Experimentally, unstrained InTe (I4/mcm) has a density of 6.29 g/cm³ (298 K). At the r²SCAN level, indium(II) telluride (Fm-3m) (+2% uniaxial strain along [110]) shows a density of 6.613 g/cm³, a mean distance to the nearest neighbour of 3.094 Å, a shortest distance from Te to its first shell of neighbours of 3.094 Å, a longest distance from Te to its first shell of neighbours of 3.137 Å and a mean transverse strain of -0.680 %. At the r²SCAN level, Ti4AlC2O (P-6m2) shows a density of 4.526 g/cm³, a mean distance to the nearest neighbour of 2.208 Å, a lattice constant a of 3.019 Å, a lattice constant c of 12.02 Å and a mean distance from the Al site to its 12 nearest neighbours of 2.942 Å. At the r²SCAN level, PbGe3O8 (Immm) shows a density of 7.291 g/cm³, a mean distance to the nearest neighbour of 1.912 Å, a lattice constant a of 6.031 Å, a lattice constant b of 6.380 Å, a lattice constant c of 6.548 Å and a mean distance from the Ge site to its 6 nearest neighbours of 1.923 Å. According to r²SCAN, the Nb-Pt compound NbPt3 (Pm-3m) (-1.5% uniaxial strain along [001]) has a density of 18.01 g/cm³, a mean distance to the nearest neighbour of 2.797 Å, a shortest distance from Nb to its first shell of neighbours of 2.797 Å, a longest distance from Nb to its first shell of neighbours of 2.826 Å and a mean transverse strain of 0.588 %. According to r²SCAN, Ni2Cu5 (C2/c) has a density of 9.263 g/cm³, a mean distance to the nearest neighbour of 2.482 Å, a lattice constant a of 11.11 Å, a lattice constant b of 4.335 Å, a lattice constant c of 6.484 Å and a β of the conventional cell of 92.57 °. According to r²SCAN, Cu2CdSnSe3Te (Aem2) has a density of 5.781 g/cm³, a mean distance to the nearest neighbour of 2.496 Å, a lattice constant a of 8.440 Å, a lattice constant b of 8.412 Å and a lattice constant c of 11.70 Å. At the rVV10 level, CeHI2 (R3m) shows a density of 5.598 g/cm³, a mean distance to the nearest neighbour of 2.838 Å, a lattice constant a of 4.176 Å and a mean distance from the Ce site to its 3 nearest neighbours of 2.411 Å. At the r²SCAN level, ordered BaZn3.5Cd0.5 (P-4m2) shows a density of 6.165 g/cm³, a mean distance to the nearest neighbour of 2.824 Å, a lattice constant a of 4.533 Å and a mean distance from the Cd site to its 4 nearest neighbours of 2.723 Å. In the lab, MgS (Fm-3m) shows a density of 2.68 g/cm³ (pycnometry). According to GGA-PBEsol, magnesium sulphide (P6_3mc) has a density of 2.078 g/cm³, a mean distance to the nearest neighbour of 2.444 Å, a lattice constant a of 4.008 Å, a lattice constant c of 12.96 Å and a mean distance from the Mg site to its 4 nearest neighbours of 2.446 Å. According to r²SCAN, Ba4As2S (Fd-3m) has a density of 3.920 g/cm³, a mean distance to the nearest neighbour of 3.181 Å, a lattice constant a of 13.53 Å and a mean distance from the As site to its 6 nearest neighbours of 3.261 Å. At the GGA-PBEsol level, AuSb3O6 (P2/m) shows a density of 7.389 g/cm³, a mean distance to the nearest neighbour of 2.090 Å, a lattice constant a of 4.003 Å, a lattice constant b of 5.486 Å, a lattice constant c of 6.820 Å and a β of the conventional cell of 98.96 °. According to HSE, In3P2As (I-4m2) has a density of 5.014 g/cm³ and a mean distance to the nearest neighbour of 2.575 Å. At the r²SCAN level, Sc5Sb (scandium antimonide) (Cmmm) shows a density of 4.079 g/cm³, a mean distance to the nearest neighbour of 3.151 Å, a lattice constant a of 4.449 Å, a lattice constant b of 14.13 Å, a lattice constant c of 4.489 Å and a mean distance from the Sc site to its 12 nearest neighbours of 3.218 Å. At the GGA-PBEsol level, Mg3STe2 (P3m1) shows a density of 3.389 g/cm³, a mean distance to the nearest neighbour of 2.607 Å, a lattice constant a of 4.374 Å, a lattice constant c of 21.30 Å and a mean distance from the Mg site to its 4 nearest neighbours of 2.681 Å. At the r²SCAN level, the Ru-Ag-Pd compound RuAg6Pd2 (Immm) shows a density of 10.73 g/cm³, a mean distance to the nearest neighbour of 2.783 Å, a lattice constant a of 4.109 Å, a lattice constant b of 8.432 Å, a lattice constant c of 8.585 Å and a mean distance from the Ag site to its 12 nearest neighbours of 2.860 Å. According to r²SCAN, Y3AuZn2Al3 (P-62m) has a density of 6.141 g/cm³, a mean distance to the nearest neighbour of 2.804 Å, a lattice constant a of 7.033 Å, a lattice constant c of 4.263 Å and a mean distance from the Au site to its 9 nearest neighbours of 2.802 Å. According to GGA-PBEsol, Ni3ZnAg2Cu9 (Cm) has a density of 9.493 g/cm³, a mean distance to the nearest neighbour of 2.499 Å, a lattice constant a of 4.464 Å, a lattice constant b of 7.730 Å, a lattice constant c of 10.54 Å and a β of the conventional cell of 98.06 °. According to GGA-PBEsol, Ce2NiGe (cerium nickel germanide) (P2_1/m) has a density of 8.140 g/cm³, a mean distance to the nearest neighbour of 2.635 Å, a lattice constant a of 5.882 Å, a lattice constant b of 3.898 Å, a lattice constant c of 7.892 Å and a β of the conventional cell of 111.9 °. In experiments on USbTe (P4/nmm), a = 4.321, c = 9.063 Å (ZrSiS type). At the GGA-PBEsol level, USbTe (P4/nmm) shows a density of 10.16 g/cm³, a mean distance to the nearest neighbour of 3.073 Å, a lattice constant a of 4.247 Å, a lattice constant c of 8.834 Å and a mean distance from the U site to its 9 nearest neighbours of 3.167 Å. According to r²SCAN, Mg7Sn (Fm-3m) (+2% biaxial strain in the (001) plane) has a density of 2.623 g/cm³, a mean distance to the nearest neighbour of 3.164 Å, a shortest distance from Mg to its first shell of neighbours of 3.164 Å, a longest distance from Mg to its first shell of neighbours of 3.230 Å and a strain normal to the (001) plane of -2.206 %. At the GGA-PBEsol level, RbLiPb2S3 (Cm) shows a density of 4.639 g/cm³, a mean distance to the nearest neighbour of 2.603 Å, a lattice constant a of 13.75 Å, a lattice constant b of 4.219 Å, a lattice constant c of 7.628 Å and a β of the conventional cell of 102.6 °. According to GGA-PBEsol, the Cu-Ir compound Cu2Ir (Cmcm) has a density of 14.22 g/cm³, a mean distance to the nearest neighbour of 2.551 Å, a lattice constant a of 2.551 Å, a lattice constant c of 4.321 Å and a mean distance from the Cu site to its 12 nearest neighbours of 2.600 Å. At the r²SCAN level, the V-Ni-Pb compound VNi2Pb (P2_1/m) shows a density of 10.49 g/cm³, a mean distance to the nearest neighbour of 2.499 Å, a lattice constant a of 5.488 Å, a lattice constant b of 3.372 Å, a lattice constant c of 6.479 Å and a β of the conventional cell of 97.27 °. According to r2SCAN+rVV10, ScSb3Se6 (R-3m) (R3m order with 0% unlike pairs) has a density of 5.534 g/cm³, a mean distance to the nearest neighbour of 2.787 Å, a lattice constant a of 3.983 Å and a lattice constant c of 115.9 Å.